Simulation summary

At the r²SCAN level, Fe<sub>3</sub>Pd<sub>5</sub> (No. 123) (-2.4% strain along the [100] axis, no transverse cell relaxation) shows a density of states within about 0.2 eV of the Fermi level of 0.562 states/eV per atom, a spin polarisation near the Fermi level of -55.23 % and a largest spin moment on one atom of 3.221 μB.